Calculations on TcCsH2Br8 (P-1, no. 2) with r²SCAN+rVV10 yield a net magnetization of 0.00 μB per atom. With r2SCAN, we obtain for La4Ag2In5 (P2/m) a net magnetization of 0.06 μB per atom. With r²SCAN+U, we obtain for FeLi4P6O18 (P1, no. 1) a net magnetization of 0.14 μB per atom. With r2SCAN, we obtain for CrPdTe3 (R-3, no. 148) a net magnetization of 0.00 μB per atom. Calculations on CoRaPoO6 (C2, no. 5) with r²SCAN+U yield a net magnetization of 0.00 μB per atom. With r²SCAN+U, we obtain for Ni7Ba6F26 (Immm, no. 71) a net magnetization of 0.05 μB per atom. With r2SCAN, we obtain for CaSr8Ba3 (P-31m, no. 162) a net magnetization of 0.00 μB per atom. Calculations on TcBi2CaO6 (P2_1/c, no. 14) with r2SCAN yield a net magnetization of 0.00 μB per atom. Calculations on In4PdTi5 (P4/mmm, no. 123) with r2SCAN yield a net magnetization of 0.00 μB per atom. With r²SCAN+U, we obtain for CsFeS2O8 (P-3, no. 147) a net magnetization of 0.00 μB per atom. With r²SCAN+U+rVV10, we obtain for Fe2LiRbCl6 (P1, no. 1) a net magnetization of 0.00 μB per atom. Calculations on Ti8CN3 (C2/m, no. 12) with r2SCAN yield a net magnetization of 0.19 μB per atom.